Calculated properties

1. oxygen ad-atom on a single freestanding sheet of 2H-phase WSe2: rev-vdW-DF2 (remark: the same atoms are lower as another defect; not checked against measurements) binding energy of the free neutral atom to the sheet (positive if bound) 2.72 eV
2. an adatom of Se on free-standing monolayer 2H-WS2: r2SCAN+rVV10 (remark: not checked against measurements) binding energy of the free neutral atom to the sheet (positive if bound) 1.36 eV